When a two-dimensional structure of AlP (aluminum phosphide) is calculated with rSCAN, the E_vac − E_VBM is 5.60 eV.
We ran PBE+U on SbFeNi₂O₆ in P2₁/c, no. 14 and found that its unit cell dimension a is 5.226 Å, its b is 5.319 Å, its lattice constant c is 9.212 Å and its β (conventional cell) is 123.6 deg.
When the Ni-Cu compound Ni₃Cu in Cmmm, no. 65 is calculated with GGA-PBE, the electronic DOS in a window of about ±0.2 eV centered on the Fermi energy is 1.278 states/eV per atom, the avg. Fermi velocity v_F is 2.364 10⁵ m/s, the spin polarization near the Fermi level is -64.15 % and the max. atomic spin moment m_s is 0.524 μB.
When C in Fmmm, no. 69 (+4.5% shear strain between [010] and [001]) is calculated with rVV10, the softest optical mode frequency at q = 0 (negative if unstable) is 861.5 cm⁻¹.
We ran r²SCAN on ThCu2H2 in P6/mmm and found that its E_f is -0.28 eV/atom.
When Ba₂MgTe₃ (barium magnesium telluride) in P-6, no. 174 is calculated with GGA-PBE, the mean atomic volume is 52.0 A^3/atom.
We ran rev-vdW-DF2 on W₃TaS₆Se₂ in Imm2, no. 44 and found that its mean atomic volume is 19.1 A^3/atom.
We ran GGA-PBEsol on EuZnSn in Immm and found that its mean atomic volume is 23.8 A^3/atom.